Ag2Bi2O2SSe (P4mm) by TASK -> calculated band gap Eg 1.3 eV
SrBi2O6 (P-31m), at 5 GPa by PBEsol -> calculated band gap Eg 1.3 eV [observed: SrBi2O6 (PbSb2O6 type, P-31m) at ambient pressure: band gap = 1.93 eV]
GaPt3Y4 (Pmm2), +1% biaxial strain parallel to (001) by r²SCAN+SOC -> calculated band gap Eg 0.0 eV
Co2Rh3V3 (Immm) by N12 -> calculated band gap Eg 0.0 eV
AsCaRh (P213), pressurized to 6 GPa by HSE06 -> calculated band gap Eg 0.0 eV
CoMoNi2Si5 (Imm2), +1% biaxial strain parallel to (100) by PBEsol -> calculated band gap Eg 0.0 eV
F2O2Pd (P-1), +2.4% biaxial strain parallel to (100) by B3PW91 -> calculated band gap Eg 2.4 eV
CoMgMn2 (F-43m), constrained to the Mn2CoAl lattice by r2SCAN -> calculated band gap Eg 0.0 eV
PdSe2Ti6 (P-62m), constrained to the Zr6PdSe2 lattice by HSE06 -> calculated band gap Eg 0.0 eV
cubic Ge2In2O7, ε_biax = +1.5% in the (111) plane, all other strains zero by HSE06 -> calculated band gap Eg 2.8 eV [observed: unstrained Ge2In2O7 (C2/m): band gap = 4.43 eV]
NbV2Sb (Cmcm) by PBEsol+DMFT -> calculated band gap Eg 0.0 eV
IrLaPb2 (Cmcm) by HISS -> calculated band gap Eg 0.0 eV
beta-PbO (Pbcm), +0.8% uniaxial strain along [001] by HSE06+D3 -> calculated band gap Eg 3.1 eV [observed: unstrained PbO (orthorhombic, Pbcm): band gap = 2.7 eV (indirect)]
Sb4Sc5Te (I4/m) by PBEsol -> calculated band gap Eg 0.0 eV
MgSe2Sn (Pmc21) by HSE06 -> calculated band gap Eg 2.5 eV
Ge2O6Sn3Zn (P4mm), pressurized to 2 GPa by r²SCAN+rVV10 -> calculated band gap Eg 0.7 eV
Al5CoNiTa (Pmm2), constrained to the TaNbNiAl5 lattice by HSE06 -> calculated band gap Eg 0.0 eV
CdPt5Pd2 (I4/mmm), +1.8% shear strain between [001] and [100] by r2SCAN -> calculated band gap Eg 0.0 eV
ordered PtSn0.5Si0.5 (P21/m) by PBEsol -> calculated band gap Eg 0.0 eV
B3 BeTe, +1.6% biaxial strain parallel to (111) by LDA -> calculated band gap Eg 1.8 eV [observed: unstrained BeTe (F-43m): band gap = 2.8 eV (indirect)]
ZnHgSb (P63mc), on the lattice of ZnAuSb by PBEsol -> calculated band gap Eg 0.0 eV
AsOF (Pnma) by DD-r²SCANH -> calculated band gap Eg 6.3 eV
GaO3Y (P4mm), constrained to the BiGaO3 lattice by rev-vdW-DF2 -> calculated band gap Eg 2.8 eV
C15 Al2U, +2% [001] uniaxial strain by TM -> calculated band gap Eg 0.0 eV [observed: unstrained Al2U (Fd-3m): band gap = 0 eV (a metal, no gap)]
FeAu2In (Pmmm), +1.5% uniaxial strain along [100] by HSE06 -> calculated band gap Eg 0.0 eV
Cr2Ir (Cmcm), +3% biaxial strain parallel to (001) by optB88-vdW -> calculated band gap Eg 0.0 eV
Sb2Zn3 (C2/m), +1.2% biaxial strain parallel to (010) by LDA -> calculated band gap Eg 0.0 eV
hcp Ru (P63/mmc), -1.5% [11-20] uniaxial strain by LDA -> calculated band gap Eg 0.0 eV [observed: unstrained Ru (hexagonal, P63/mmc): band gap = 0 eV (a metal, no gap)]
CsH4NiRb (I-4m2) by r2SCAN -> calculated band gap Eg 1.4 eV
GeNbO4 (Cmmm) by BEEF-vdW -> calculated band gap Eg 0.0 eV
Al4CO4 (Cmc21), -1% [100] uniaxial strain by r2SCAN -> calculated band gap Eg 4.4 eV
CoRh5 (P-3m1), +1% biaxial strain parallel to (0001) by PBEsol+DMFT -> calculated band gap Eg 0.0 eV